{"formula": "Sc4CuRuAg4", "sg": "Cmmm", "xc": "DFT (r2SCAN)", "remark": "doubtful: the cell and its end members may not have kept one structure", "ΔE_mix vs. I4/mmm Sc2RuAg2 and I4/mmm Sc2CuAg2 [meV per atom]": 7.357}